DFT results

Formula; Symmetry; Theory; Result
orthorhombic K3NaHfTe4; Pnma; r2SCAN+rVV10; formation energy -1.14 eV/atom
rhombohedral Ti3Mo3Ge2; R32; r2SCAN+rVV10; volume 15.2 Å³/atom
hexagonal ordered RbZnAs0.5P0.5; P-6m2; r2SCAN; formation energy -0.56 eV/atom
tetragonal Y3Ge2S3; I4/mmm; r2SCAN+rVV10; net magnetic moment 0.00 μB/atom
BaCuGe; P-6m2; anisotropic Eliashberg theory in PBEsol; superconducting temperature by anisotropic Eliashberg theory 1.9 K
TiRuRhIn; F-43m; anisotropic Eliashberg theory in r2SCAN; superconducting temperature by anisotropic Eliashberg theory in r2SCAN 0.0 K
orthorhombic Be(N3)Cl; Pnma; r2SCAN, of the electrons alone, at long wavelengths; "birefringence 0.314; refractive index 1.670"
orthorhombic lanthanum oxycyanamide; Fmm2; HSE06; calculated band gap 3.63 eV